Simulation summary

Within r2SCAN+rVV10, the Ag(111) surface carrying 1.2 adsorbed iodine atoms per nm², with no termination before adsorption (0.86 nm² cell) is found to have a total number of ruptured back bonds in the cell of 0.0.

Within r2SCAN+rVV10, initially clean rutile TiO2(110) with 0.9 O atoms per nm² each replaced by 2 F atoms (1.15 nm² cell) (remark: a rebuilt layer, which a real surface needn't reach; sensitive to the slab's thickness) is found to have a total number of ruptured back bonds in the cell of 1.

initially clean w-ZnO(10-10) after exchanging 1.5 O per nm² for 2 F each (1.34 nm² cell) was studied in r2SCAN+rVV10, where its total number of ruptured back bonds in the cell equals 0.0.

β-Si3N4(10-10) after N → 3 Cl substitution at 4.5 sites/nm² on the clean surface (1.32 nm² cell) was studied in r2SCAN+rVV10 (remark: a rebuilt layer, which a real surface needn't reach), where its total number of ruptured back bonds in the cell equals 17.

initially bare AlN(10-10), after adsorbing 4.3 F per nm² (0.93 nm² cell) was studied in r2SCAN+rVV10 (remark: a rebuilt layer, which a real surface needn't reach), where its total number of ruptured back bonds in the cell equals 6.

the Au(100) surface carrying 0.7 adsorbed bromine atoms per nm², with no termination before adsorption (1.34 nm² cell) was studied in r2SCAN+rVV10, where its total number of ruptured back bonds in the cell equals 0.0.

Within r2SCAN+rVV10, MgO(111) pre-hydroxylated to 13.1 bridging OH/nm², with 1.1 OH/nm² subsequently displaced by Cl (0.92 nm² cell) is found to have a total number of ruptured back bonds in the cell of 0.0.

the Al(110) surface carrying 2.2 adsorbed sulfur atoms per nm², with no termination before adsorption (0.90 nm² cell) was studied in r2SCAN+rVV10, where its total number of ruptured back bonds in the cell equals 0.0.

Within r2SCAN+rVV10, free-OH-terminated a-SiO2 with 4.1 HF/nm² adsorbed (rearranged structure) (1.45 nm² cell) (remark: a rebuilt layer, which a real surface needn't reach; one patch of a glass that a learned potential made) is found to have a total number of ruptured back bonds in the cell of 13.

Within r2SCAN+rVV10, HF-adsorbed fluorinated β-Ga2O3(010) (0.7 HF nm⁻², rearranged termination with terminal and bridging F) (1.37 nm² cell) (remark: a rebuilt layer, which a real surface needn't reach) is found to have a total number of ruptured back bonds in the cell of 1.

Within r2SCAN+rVV10, bixbyite-type In2O3(111) with 10.1 HCl per nm² adsorbed on the clean surface (1.78 nm² cell) (remark: a rebuilt layer, which a real surface needn't reach) is found to have a total number of ruptured back bonds in the cell of 17.

hydroxylated monoclinic ZrO2(-111), with 4.5 bridging OH per nm², after replacing 3.0 OH per nm² by F (1.33 nm² cell) was studied in r2SCAN+rVV10, where its total number of ruptured back bonds in the cell equals 0.0.

F/RuAl(110) with 4.0 F atoms nm⁻² adsorbed on the originally clean surface (1.00 nm² cell) was studied in r2SCAN+rVV10 (remark: a rebuilt layer, which a real surface needn't reach; r2SCAN+rVV10's magnetism here may be an artefact), where its total number of ruptured back bonds in the cell equals 9.

Within r2SCAN+rVV10, the Mo(110) surface carrying 4.8 adsorbed chlorine atoms per nm², with no termination before adsorption (0.84 nm² cell) is found to have a total number of ruptured back bonds in the cell of 0.0.

Within r2SCAN+rVV10, the Cu(100) surface carrying 3.9 adsorbed iodine atoms per nm², with no termination before adsorption (1.01 nm² cell) is found to have a total number of ruptured back bonds in the cell of 0.0.

InGaZnO4 (amorphous, OH-terminated, rearranged) with F substituted for OH at an areal density of 6.9 nm⁻² (1.16 nm² cell) was studied in r2SCAN+rVV10 (remark: one patch of a glass that a learned potential made), where its total number of ruptured back bonds in the cell equals 0.0.